MgBiS2Cl (C2/m) | r2SCAN | hole effective mass along the b axis: 1.1 m0 | effective hole mass 7° away from the [10−1] direction: 1.5 m0 | effective hole mass 9° away from the [101] direction: 2.1 m0